DFT results

Compound	System	Theory	Remark	Result
amorphous Si₃N₄ with NH₂ and NH surface densities of 4.3 and 4.3 nm⁻², respectively	N atom (bonded to 2 C and Mo, and to Si of the surface) of intact adsorbed Mo(NMe2)4, surface coverage 0.86 nm⁻²	HSE06 ΔSCF on r²SCAN+rVV10 geometries	not checked against measurements; one small patch, and a learned potential made the glass; the surface is metastable, as it has a lower form; partly dissociated, with a bond stretched by over 18%; a bond of the surface opens	core-level N 1s binding-energy shift (relative to N bonded to 2 C and Mo in gaseous Mo(NMe2)4) 0.50 eV
initially clean, siloxane-terminated α-quartz SiO₂(0001) with 7.0 O/nm² replaced by Cl (2 Cl per O)	surface unit cell of 1.44 nm²	HSE06//r²SCAN+rVV10	a rebuilt layer, which a real surface needn't reach	valence band maximum of the slab's upper half relative to vacuum -8.92 eV; CBM of the slab's upper half vs. vacuum -1.51 eV